Simulation summary

When Hg2ZnTe3 (space group Imm2) (+3% uniaxial strain along [010]) is calculated with LDA, the volume is 31.9 Å³/atom. We ran PET-OMat-S (machine-learned potential) on Al2GaInN4 (space group P-42m, No. 111) (+2% uniaxial strain along [100]) and found that its volume is 12.2 Å³/atom.